Calculated properties

| Formula | Space group | System | Method | Remark | E_terrace − E_step (total energies at the most stable site of each kind, positive if the step is preferred) [eV] | Shift in step-edge energy per unit length for terrace-to-step transfer of lead [meV/Å] | Base-10 logarithm of the occupation of the most favourable step site relative to the most favourable terrace site (dilute Boltzmann approximation, 25 °C) | Base-10 logarithm of the occupation of the most favourable step site relative to the most favourable terrace site (dilute Boltzmann approximation, 200 °C) | Base-10 logarithm of the occupation of the most favourable step site relative to the most favourable terrace site (dilute Boltzmann approximation, 400 °C) |
|---|---|---|---|---|---|---|---|---|---|
| Cu | Fm-3m | solute Pb on the (100) surface, unreconstructed, with the step along [011], on the vicinal (9 -1 1) surface with terraces 11.4 Å wide, one Pb per 7.6 Å of step | DFT-PBEsol | not checked against measurements | 0.09 | -11 | 1.5 | 0.9 | 0.6 |